indium gallium oxide (amorphous, 1 In per 5 Ga), Ga atom (with a share of the trapped electrons; neighbours O at 1.90, 1.90 and 1.94 Å; nearest metal Ga at 2.66 Å; 1.47 Å from the defect) at an O vacancy (charge 0; the missing O was bonded to 1 In and 2 Ga; nearest metals Ga at 1.5 Å, Ga at 1.7 Å, In at 2.2 Å, Ga at 3.5 Å and Ga at 3.6 Å)
functional: r2SCAN
remark: a learned potential made the glass
gain of s electrons in the atom's sphere (relative to the same atom without the defect): 0.09

amorphous In-Zn oxide (In:Zn = 1:3), In atom (with a share of the trapped electrons; neighbours O at 2.08, 2.09 and 2.17 Å; nearest metal In at 3.04 Å; 1.5 Å from the defect) at an O vacancy (charge 0; the missing O was bonded to 2 In and 2 Zn; nearest metals In at 1.5 Å, In at 2.0 Å, Zn at 2.5 Å, Zn at 2.9 Å and Zn at 3.0 Å)
functional: r2SCAN
remark: a learned potential made the glass; includes a lasting rearrangement of the glass
gain of s electrons in the atom's sphere (relative to the same atom without the defect): 0.13